Simulation summary

LAK ΔSCF on r²SCAN geometries predicts that an O atom (bonded to 1 Al at 1.82 Å and 2 Hf at 2.06 to 2.10 Å; bonded to the added Al; 1.8 Å into the monoclinic HfO2(001) from the electrode's outer plane) at Al on Ti's site (in the electrode's outer plane) in a stack of monoclinic-phase HfO2(001) capacitor with Ti3AlC(001) electrodes (remark: atoms' shifts narrowly missed their lab check; one small model of the interface; the stack's own moments are left out; the shift's zero is unsure by a few tenths of an eV) has an O 1s core-level shift relative to the mean binding energy 3 to 5.5 Å from the metal in defect-free monoclinic HfO2(001) of -0.73 eV.
HSE06//r²SCAN+rVV10 predicts that 4H-polytype SiC(000-1) with a single H on each top C atom, after it has adsorbed 24.4 O per nm² (0.98 nm² cell) (remark: a rebuilt layer, which a real surface needn't reach; on the hexagonally stacked one of this polytype's two terraces; r2SCAN+rVV10 missed its lab check on level shifts) has a highest occupied energy level in the top half of the slab with respect to vacuum of -5.95 eV and a conduction band minimum of the slab's upper half relative to vacuum of -3.02 eV.
r²SCAN on HSE06 geometries gives the Co_i defect in zinc-blende SiGe (space group #216) (an ordered alloy, charge 0, spin 3/2, about Td symmetry, nucleus: Si with 4 Ge at 2.40 Å, 7.21 Å from the atom with the most spin, mean of 4 alike) (remark: the isotropic part lacks core polarization) an A_iso(²⁹Si) of -3.17 MHz and an axial spin-dipolar term b of the ²⁹Si A-tensor (A∥ = a_iso + 2b) of -0.06 MHz.
rev-vdW-DF2 predicts that the band of the C-O stretch of CO bonded to Ru (the lower in wavenumber of 2 such; one mode per cell) at the reacting site after the step Ru(dmbd)(CO)3 → Ru(dmbd)(CO)2* + CO* (dmbd = 2,3-dimethylbutadiene) on pristine Al(111) (1.1 nm² cell) (remark: the product may have lower forms) has a mean length of the bonds involved in the stretch of 1.167 Å.